Calculations on substitutional phosphorus on the carbon site in the vicinity of the polar-face 4H-SiC/SiO₂ interface (distance from interface 1 3.8 Å, within 4H-SiC, (0001) Si-face in contact with SiO₂) with r²SCAN (remark: one site in one model; shallow levels aren't counted) yield a thermodynamically stable charge state over the entire 4H-SiC band gap of 1 e.